Computed values

1. monoclinic Ga2O3, vacant O lattice site, charge state +2, on the threefold O site next to two tetrahedrally coordinated Ga atoms: DFT (PBEsol) (remark: a lower structure may have been missed; this charge state may not be the stable one) d(vacancy–Ga) for the closest Ga 2.16 angstrom, distance of the 2nd to 3rd closest Ga atoms from the vacancy site 2.64 angstrom